{"compound": "the gas-phase abstraction Ir(acac)(CO)2 + OH → Ir(CH3C(O)CHC(CH2)O)(CO)2 + H2O", "system": "acac: acetylacetonate", "method": "transition-state theory with Eckart tunneling on PBE0-D3(BJ)//ωB97X-D3(BJ)", "remark": "not checked against measurements", "common logarithm of the high-pressure limiting rate coefficient in cm³ molecule⁻¹ s⁻¹ at 100 °C": -11.1, "common logarithm of the high-pressure limiting rate coefficient in cm³ molecule⁻¹ s⁻¹ at 200 °C": -11.4, "common logarithm of the high-pressure limiting rate coefficient in cm³ molecule⁻¹ s⁻¹ at 300 °C": -11.6, "common logarithm of the high-pressure limiting rate coefficient in cm³ molecule⁻¹ s⁻¹ at 400 °C": -11.7}
{"compound": "bare W(110)", "system": "reaction Hf(NMe2)4 → Hf(NMe2)3* + NMe2* (Hf(NMe2)4 = tetrakis(dimethylamido)hafnium) at a full inhibitor layer of butanethiol (bound by BuSH → C4H9* + S* + ½ H2; 2.7 per nm²), less one molecule per cell,, 1.48 nm² cell", "method": "rev-vdW-DF2//r2SCAN+rVV10", "remark": "not checked against measurements", "apparent activation energy relative to the separated reactants [eV]": -0.39, "activation barrier from the adsorbed state [eV]": 0.57, "change in transition-state energy due to the inhibitor (inhibited − uninhibited, most favorable site on each) [eV]": 2.61, "reaction energy before product desorption, relative to the separated reactants [eV]": -1.26}
{"compound": "diamond cubic silicon", "system": "defect pair of interstitial Ni and S on a lattice site, overall spin moment 1 μB when the defect charge is +1, 0 μB when it is 0, metastable arrangement when it is +1", "method": "HSE06", "remark": "it has rearranged away from the named sites; such energies were too low in their lab check", "vertical emission energy for radiative electron capture at charge state +1 [eV]": 0.41, "vertical absorption energy for exciting an electron from the defect at charge 0 to the conduction band [eV]": 0.84, "vertical emission energy for radiative hole capture at charge state 0 [eV]": 0.30, "vertical absorption energy for exciting a valence band electron to the defect at charge +1 [eV]": 0.73}
{"compound": "non-crystalline SiO2", "system": "reaction Si-O + CH3OH → Si-OCH3 + H-O of one molecule with one Si-O bond, attack at the Si of one SiO4 unit, 1.61 Å bond taken as typical, leaving O shared by 2 Si with a bridging angle of 158°", "method": "r2SCAN on r2SCAN+rVV10 geometries", "remark": "not checked against measurements; a learned potential made the glass", "energy of the pre-reaction complex relative to the gas-phase molecule and the bare glass [eV]": 0.02}
{"compound": "ZrSn2", "space_group": "Fddd", "system": "r2SCAN structure, axes a < b < c", "method": "PBEsol + Boltzmann transport with a constant mean free path", "remark": "not checked against measurements", "transverse orbital magnetoresistance ratio averaged over three axes for field times mean free path of 100 T nm [%]": 1.1, "transverse orbital magnetoresistance ratio averaged over three axes for field times mean free path of 1000 T nm [%]": 35, "longitudinal orbital MR ratio [ρ(B) − ρ(0)]/ρ(0) at Bℓ = 100 T nm, three-axis mean [%]": 0.46, "longitudinal orbital MR ratio [ρ(B) − ρ(0)]/ρ(0) at Bℓ = 1000 T nm, three-axis mean [%]": 13}
{"compound": "gas-phase ligand exchange Ru(Me-amd)2(CO)2 + AlH3 → RuH(Me-amd)(CO)2 + AlH2(Me-amd)", "system": "Me-amd: N,N'-dimethylacetamidinate", "method": "ωB97X-D3(BJ)", "d(Al–N) of the new bond in the second product [Å]": 1.93, "Al-N Mayer BO (bond formed, product 2)": 1.31, "Hirshfeld charge on Al in the second product [e]": 0.39}
{"compound": "gas-phase dissociative ionization e⁻ + BH2(NEtMe) → BH(NEtMe) + H⁺ + 2 e⁻", "method": "B2GP-PLYP-D3(BJ)//ωB97X-D3(BJ)", "remark": "not checked against measurements", "thermodynamic threshold (T = 0 K) [eV]": 18.03}
{"compound": "isolated system of one neutral sodium atom and one neutral lutetium atom", "system": "lowest electronic state found, head-on collision, vs. center-of-mass energy", "method": "scalar-relativistic PBE0", "remark": "not checked against measurements", "classical turning point at 1 eV [Å]": 2.376, "classical turning point at 3 eV [Å]": 1.986, "classical turning point at 10 eV [Å]": 1.596, "classical turning point at 30 eV [Å]": 1.289, "classical turning point at 100 eV [Å]": 0.976, "classical turning point at 300 eV [Å]": 0.731}
{"compound": "hydroxyl-covered monoclinic ZrO2(-111) with a bridging OH density of 4.5 × 10¹⁴ cm⁻²", "system": "surface Zr atom (bonded to 6 O, and to N of the adsorbate; 1.5 Å below the adsorbate-free surface's top heavy atom) beside the adsorbed product of the step O-Zr(NMe2)3* + H2O → O-Zr(NMe2)2(OH)* + HNMe2 (earlier: Zr(NMe2)4 binds at O-H and loses NMe2 as HNMe2), areal coverage of 0.75 per square nanometer", "method": "r2SCAN on r2SCAN+rVV10 geometries", "remark": "the product may have lower forms", "Bader atomic charge q(Zr) in the electronic ground state [e]": 2.65, "final-state Bader charge of Zr, including the core-hole charge [e]": 2.68}
{"compound": "gas-phase reaction GeH3(OEt) → GeH4 + MeCHO", "method": "transition-state theory on ωB97M(2)//PBE0-D3(BJ)", "remark": "not checked against measurements", "lg(k∞/s⁻¹) at T = 200 °C": -17.1, "lg(k∞/s⁻¹) at T = 300 °C": -11.8, "lg(k∞/s⁻¹) at T = 400 °C": -8.0}
{"compound": "near-interface oxygen vacancy in a-HfO2/a-In2O3", "system": "6.5 Å into the amorphous In2O3 from interface 1, total charge 0, reaction: the O vacancy + H2 → 2 H on its cations", "method": "r2SCAN+rVV10", "remark": "one path at one site in one model; not checked against measurements", "final-state energy relative to the isolated neutral site and gas-phase H2 [eV]": 0.38}
{"compound": "clean Mo(110)", "system": "reaction HfCl4 → HfCl3* + Cl* at a full inhibitor layer of butanethiol (bound by BuSH → C4H9S* + ½ H2; 5.9 per nm²), A = 1.54 nm², P = 10 Pa", "method": "transition-state theory on rev-vdW-DF2//r2SCAN+rVV10", "remark": "not checked against measurements; from a constrained structure, not a true saddle; the final products' energy is unknown; the inhibitors move aside, over an unknown barrier; the top may be a constrained point on the way into the layer; with estimated vibrations", "log10 of net reaction events per site per second at 150 °C, disregarding competing reactions": -39.2, "log10 of net reaction events per site per second at 250 °C, disregarding competing reactions": -31.7, "log10 of net reaction events per site per second at 350 °C, disregarding competing reactions": -26.6}
{"compound": "organosilicate glass (SiCOH) with one methyl group to three Si (modelled as Si30C10O55H30)", "system": "reaction Si-O + HCl → Si-Cl + H-O of one molecule with one Si-O bond, at one 1.62 Å bond picked for a low transition state, with the attacked Si bonded to 4 O, and the leaving O to 2 Si at an angle of 122° to the bond", "method": "transition-state theory on r2SCAN+rVV10", "remark": "not checked against measurements; the glass is a bond-switching model; may be several orders of magnitude too high; no tunnelling or back reaction", "intrinsic rate constant at 25 °C with the molecule in place at the bond (log10 of the value in s⁻¹)": -7.7, "common logarithm of the rate per bond in s⁻¹ at sorption equilibrium with 1 bar of gas at 25 °C": -8.2}
{"compound": "single CH4 molecule on freestanding monolayer h-BN with a pore formed by removing one N atom and its three neighbors and replacing the 6 edge atoms with O", "system": "bound by physisorption", "method": "HSE06-D3(BJ) on r2SCAN+rVV10 geometries", "calculated electronic bandgap at the Gamma point (periodic sheet, 68 atoms) [eV]": 5.84}
{"compound": "an extra Cu atom in amorphous SiOCN with 11% H", "system": "mean over cells' lowest sites", "method": "DD-PBE0 on r2SCAN geometries", "remark": "not checked against measurements; the glass is a bond-switching model", "(+/2+) CTL above the VBM [eV]": 1.21, "(-/+) CTL above the VBM [eV]": 4.14}
{"compound": "amorphous InGaZnO_x (In/Ga/Zn molar ratio 1/3/2)", "system": "O atom (of a hydroxyl; neighbours Zn at 2.02 Å (which has 4 O), Ga at 2.14 Å (6 O), In at 2.28 Å (5 O); H at 0.972 Å; 0.97 Å from the defect) at interstitial H (charge +1; as a hydroxyl; nearest metals Zn at 2.4 Å, Zn at 2.5 Å, Ga at 2.6 Å, Zn at 2.7 Å and In at 2.7 Å), broadened by 1 eV, energy scale aligned to the experimental peak of ZnO", "method": "LAK with a full core hole on r2SCAN geometries", "remark": "not checked against measurements; a learned potential made the glass", "O K-edge absorption intensity at the top of peak 1 of 3 (as a cross section) [Mb]": 1.23, "maximum cross-section σ_max of O K-edge absorption peak 2 of 3 [Mb]": 0.91, "absolute height of the 3rd of 3 oxygen K-edge absorption peaks [Mb]": 0.56}
{"compound": "the gas-phase dissociative electron attachment e⁻ + Mo(NtBu)2Me → Mo(NtBu)Me + NtBu⁻", "method": "PBE0-D3(BJ)//ωB97X-D3(BJ)", "remark": "not checked against measurements; the double hybrid and the other functionals disagree", "thermodynamic threshold (T = 0 K) [eV]": 4.41}
{"compound": "otherwise H-covered diamond(001)-2×1", "system": "reaction H(g) + CH3* → CH2* + H2(g) (abstraction by a radical) at a surface C atom, neighbouring C capped by H, 1.01 nm² simulation cell", "method": "ωB97M-V//r2SCAN+rVV10", "remark": "r2SCAN+rVV10 missed its lab check on barriers", "activation energy from the adsorbed state [eV]": 0.35, "TS energy vs. separated reactants [eV]": 0.42, "reverse reaction barrier relative to the adsorbed product state [eV]": 0.62, "overall barrier height, largest energy difference between any state and a later, higher one, counting desorption [eV]": 0.42}
{"compound": "attack by water, facilitated by aqueous H2PO4⁻, that cleaves the Si–N linkage of a Si(NH2)2(OH)-NHSiH3 cluster representing silicon nitride", "system": "3 additional explicit water molecules, 1 M etchant, associative mechanism", "method": "PBE0-D3(BJ)/SMD//B3LYP-D4", "remark": "this method missed its lab check; in ωB97M-V/SMD it lies below a neighboring minimum, so is no barrier from that side", "Gibbs free energy of the fourth transition state (H transfer) relative to the separated reactants at 25 °C [kJ/mol]": -26.0}
{"compound": "amorphous SiOₓ with x = 1.5 (modelled as Si44O66)", "system": "reaction Si-O + H2O → Si-OH + H-O of one molecule with one Si-O bond, at one 1.65 Å bond picked for a low transition state, with the attacked Si bonded to 3 O and 1 Si, and the leaving O to 2 Si at an angle of 121° to the bond, in the product", "method": "r2SCAN+rVV10", "remark": "the glass is a bond-switching model", "r(Si_attacked–O_leaving) [Å]": 3.58, "d(Si–O) between the attacked atom and the O from the molecule [Å]": 1.64, "O(molecule)–H(transferred) distance [Å]": 1.70, "distance d(O–H) between the leaving and transferred atoms [Å]": 0.98}
{"compound": "the gas-phase dissociative electron attachment e⁻ + AlMe2(OH) → AlMe(OH)⁻ + CH3", "method": "r2SCAN-D4//ωB97X-D3(BJ)", "remark": "not checked against measurements", "thermodynamic threshold (T = 0 K) [eV]": 2.35}
{"compound": "wurtzite AlN with 33.3% In on the cation sublattice", "system": "(0001)-oriented film at +3% biaxial strain, single Al32In16N48 special quasirandom structure", "method": "r2SCAN+rVV10", "remark": "not checked against measurements", "c-axis longitudinal speed of sound under open-circuit conditions [km s⁻¹]": 7.96}
{"compound": "pristine (-111) facet of monoclinic-phase HfO2", "system": "ordered monolayer of the amine C8H19N (R-NH2 → RNH2*, R = octyl), packing density 4.58 molecules/nm², 2 per supercell", "method": "rev-vdW-DF2", "remark": "this kind of calculation missed its lab check; such tilts were far too large", "tail tilt ⟨θ⟩ from the surface normal [degrees]": 36.5}
{"compound": "dissociative ionization of gaseous Si(NCO) by electron impact yielding Si⁺ + NCO + 2 e⁻", "method": "CCSD(T)//ωB97X-D3(BJ)", "remark": "not checked against measurements", "thermodynamic threshold (T = 0 K) [eV]": 12.74}
{"compound": "amorphous InGaZnO_x (In/Ga/Zn molar ratio 2/2/1)", "system": "O atom (bonded to 3 In at 2.04 to 2.13 Å), non-defective cell, melt-quench realization 4", "method": "r2SCAN", "remark": "such values missed their lab check; a learned potential made the glass", "¹⁷O QCC (C_Q) [MHz]": 3.88, "η_Q": 0.81}
{"compound": "gaseous WHBr3", "method": "ωB97M-V//PBE0-D3(BJ)", "multiplicity of the most stable spin state": 3}
{"compound": "a 6-atom Cu cluster on bare MgO(100)", "system": "unreacted with the surface", "method": "r2SCAN+rVV10", "remark": "this method missed its lab check; the flat form isn't level", "energy of the heaped or upright form less the flat-lying form [eV]": -0.64}
{"compound": "the gas-phase dissociation MgH(OH) → Mg(OH) + H", "method": "r2SCAN-D4//ωB97X-D3(BJ)", "remark": "not checked against measurements", "bond dissociation energy D_0 [eV]": 2.83}
{"compound": "cobalt monosilicide (CoSi)", "space_group": "P2_13", "system": "stoichiometric compound", "method": "r2SCAN + transition-state theory with r2SCAN vibrations", "remark": "this method missed its lab check on diffusion in compounds; the vibrations' electronic state is unsure; a lower path may exist", "log₁₀(D / cm² s⁻¹) for net Si transport at 100 °C (non-tracer)": -33.8, "log₁₀(D / cm² s⁻¹) for net Si transport at 300 °C (non-tracer)": -22.2, "log₁₀(D / cm² s⁻¹) for net Si transport at 400 °C (non-tracer)": -19.0, "Arrhenius prefactor of the net-transport (non-tracer) diffusivity of Si [cm²/s]": 0.3}
{"compound": "the gas-phase protolysis WCl5 + (CH3)3CNH2 → W((CH3)3CNH)Cl4 + HCl", "method": "ωB97M-V//ωB97X-D3(BJ)", "remark": "this method missed its lab check on activation energies; strong spin-orbit coupling is left out", "enthalpy of the doublet transition state relative to the separated reactants at 298 K [kJ/mol]": 10.2}
{"compound": "ferroelectric LiTaO3", "space_group": "R3c", "system": "Zr on Li's site", "method": "r2SCAN", "Bader charge of the Zr atom in charge state +3 [e]": 2.67, "Bader charge of the Zr atom in charge state +1 [e]": 2.31}
{"compound": "the reaction IrO(hfac)* → IrO* + hfac* on Ir(211)", "system": "hfac: hexafluoroacetylacetonate", "method": "harmonic transition-state theory on RPBE//rev-vdW-DF2", "remark": "the saddle is mainly another motion than the bond's breaking", "log₁₀ of the forward rate constant k_f (s⁻¹) at 200 °C": 8.4, "log₁₀ of the forward rate constant k_f (s⁻¹) at 300 °C": 9.2, "log₁₀ of the forward rate constant k_f (s⁻¹) at 400 °C": 9.7, "log10 of the site-normalized backward rate constant in s⁻¹ at unit coverages, 300 °C": 0.1}